LaMnSi2 (space group Cmcm) by HSE (remark: doubtful) -> bulk modulus 86 GPa
AsInS2 (space group R3m) by GGA-PBEsol -> bulk modulus 35 GPa
TiPtGa (space group P6_3/mmc) by GGA-PBEsol -> bulk modulus 182 GPa
Mn2Co4AlSn (space group R-3m) by PET-OMat-S (machine-learned potential) -> bulk modulus 175 GPa
Mo3B4 (space group Immm) by GGA-PBEsol -> bulk modulus 326 GPa
LaAuCu4 (space group F-43m) by GGA-PBEsol -> bulk modulus 123 GPa
ordered ZnGa0.5Al0.5 (space group Pmma) by MACE-MPA-0 (machine-learned potential) -> bulk modulus 70 GPa
Ti3V2N4 (space group C2/m), under 4 GPa by GGA-PBEsol -> bulk modulus 274 GPa